First-principles data

formula, symmetry, system, functional, result
cubic CsF6MnRb, F-43m, "antimony-for-manganese substitution (SbMn), 1 out of 4", PBEsol, length of lattice vector a 8.791 angstrom; average distance from the impurity site to the 6 nearest atoms 1.911 angstrom; atomic volume change ΔΩ/Ω0 3.518 %
CoGa, -, "(110) film, with a thickness of about 12 Å", PBE, length of lattice vector a 2.891 angstrom; length of lattice vector b 4.088 angstrom; mean nearest-neighbour distance 2.457 angstrom; thickness between the outermost atoms 10.56 angstrom